Crystal; Space group; Method; Formation enthalpy [eV/atom]; experimental value
V2Ag4NaKO8; P-1; r2SCAN+rVV10; -1.63; -
K2C2O4; P21/c; r2SCAN+rVV10; -1.72; K2C2O4 (phase not stated): formation enthalpy = -1346 kJ/mol (298 K)
Y3SrSi8CN13; P3; r2SCAN0; -1.48; -
beta-PbTeO3; -; r2SCAN meta-GGA; -1.22; -
Ga2Pt6Ni; C2/m; r2SCAN meta-GGA; -0.37; -
BaLa26HfAs26; Pm-3m; r2SCAN+rVV10; -1.39; -
In4Hg2Pd5; I4/mmm; r2SCAN meta-GGA; -0.44; -
V12AlCa3O32; P1; HSE06 hybrid DFT; -2.61; -